First-principles data

Crystal; Space group; Case; Theory; Remark; Substitutional energy [eV]
hexagonal titanium; P6/mmm; Sc substitutional (14-fold site), 1 in 36; rev-vdW-DF2; doubtful: it includes the strain energy of another functional's geometry; 0.2
orthorhombic As3 Ga4 In4 Sb5; Pmm2; Se on the As site (site 3 of 3), 1 in 6; r2SCAN; doubtful; 0.0
rhombohedral Al3 Cu1 Nb2; R-3m; Pb on the Al site, 1 in 12; r2SCAN; doubtful; 2.7
tetragonal Mg1 P4 Si2 Zn1; I-4; In on the Mg site, 1 in 5; vdW-DF3-opt1; doubtful: it includes the strain energy of another functional's geometry; 1.8